## α-Al2O3 in R-3c, vacancy of Al next to interstitial H, charge -1, spin 1/2, about C1 symmetry, nucleus: O with 3 Al at 1.78 to 1.86 Å and 1 H at 2.04 Å, 3.14 Å from the atom with the most spin
r2SCAN on HSE06 geometries results
remark: in a test radical the isotropic part was over 25% off the all-electron value
a_iso(¹⁷O): -6.81 MHz
uniaxial hyperfine constant b of the oxygen-17 nucleus (A∥ = a + 2b): -6.05 MHz

## monoclinic HfO2 in P21/c, interstitial Ta, charge +2, spin 1/2, about C1 symmetry, nucleus: O with 1 Ta at 2.12 Å and 4 Hf at 2.13 to 2.44 Å, 2.12 Å from the atom with the most spin
DD-PBE0 on HSE06 geometries results
a_iso(¹⁷O): -6.38 MHz
uniaxial hyperfine constant b of the oxygen-17 nucleus (A∥ = a + 2b): -2.72 MHz
N↑ − N↓ in the atom's Voronoi cell: 0.025 electrons

## alpha-quartz silicon dioxide in P3₂21, trigonal, Zr–H defect pair (Zr(Si)–Hᵢ), charge 0, spin 1/2, about C1 symmetry, nucleus: O with 1 H at 0.98 Å, 1 Si at 1.67 Å and 1 Zr at 2.19 Å, 2.19 Å from the atom with the most spin
r2SCAN on HSE06 geometries results
remark: this charge is never the stable one; in a test radical the isotropic part was over 25% off the all-electron value
a_iso(¹⁷O): -97.4 MHz
uniaxial hyperfine constant b of the oxygen-17 nucleus (A∥ = a + 2b): -2.05 MHz

## monoclinic InGaZnO₄ (IGZO) in P2/m, monoclinic, Ga–Zn defect pair (GaZn–ZnGa), Ga and Zn ordered in rows, charge +1, spin 1/2, about C1 symmetry, nucleus: O with 1 Ga at 1.95 Å and 2 Zn at 2.04 to 2.07 Å, with the most spin
r2SCAN on HSE06 geometries results
remark: in a test radical the isotropic part was over 25% off the all-electron value
a_iso(¹⁷O): -70.8 MHz
uniaxial hyperfine constant b of the oxygen-17 nucleus (A∥ = a + 2b): -77.4 MHz

## ZnO (zinc(II) oxide), As-on-O substitution (AsO), charge +1, spin 1, about C1 symmetry, nucleus: O with 4 Zn at 1.92 to 1.99 Å, 3.34 Å from the atom with the most spin
r2SCAN on HSE06 geometries results
remark: in a test radical the isotropic part was over 25% off the all-electron value
a_iso(¹⁷O): -10.6 MHz
uniaxial hyperfine constant b of the oxygen-17 nucleus (A∥ = a + 2b): -5.43 MHz

## monoclinic zirconium dioxide, O–O defect pair (Oᵢ–Oᵢ), charge +1, spin 1/2, about C1 symmetry, nucleus: O with 1 O at 1.45 Å and 3 Zr at 2.19 to 2.30 Å, part of the defect, 4.73 Å from the atom with the most spin
PBEsol on HSE06 geometries results
a_iso(¹⁷O): 0.05 MHz
uniaxial hyperfine constant b of the oxygen-17 nucleus (A∥ = a + 2b): -0.10 MHz
e²qQ/h for ¹⁷O: -16.7 MHz
N↑ − N↓ in the atom's Voronoi cell: 0.000 electrons